barium iron tantalate (P4/mmm) by revTPSS (remark: not the ground state) => electronic density of states near the Fermi level (within about 0.2 eV) 0.223 states/eV per atom, spin polarization near the Fermi level -52.50 %, largest single-site spin moment (m$_{max}$) 3.604 Bohr magnetons
Sn2SSe3, sheet, on the lattice of W2SSe3 by GGA-PBEsol (remark: doubtful: a control may not isolate what it is meant to, or may not be quite as described) => electronic density of states near the Fermi level (within about 0.2 eV) 0.421 states/eV per atom